Simulation summary

3C-SiC, B_Si–B_Si, ground-state structure at each charge state q; DD-r2SCAN (remark: not checked against measurements); trace of the relaxation volume tensor for q = -1, EF at the VBM -9.9 Å3; relaxation volume in charge state -1 with the Fermi level at the conduction band minimum -9.6 Å3; lowest (most negative or least positive) strain derivative of the formation energy among defect orientations, (001) biaxial tension, charge state -1, Fermi level at the valence band maximum 177 meV/%; upper bound over defect orientations of the formation energy change per unit tensile biaxial strain in the (001) plane, charge -1, Fermi level at VBM 203 meV/%; strain derivative of the defect formation energy for uniaxial stress along [110] (tensile strain positive), charge state -1, EF at the VBM, minimum over defect orientations 63 meV/%; strain coefficient of the formation energy (tension positive) for uniaxial loading along [110] with free lateral relaxation, most positive over orientations, charge -1, Fermi level at EV 136 meV/%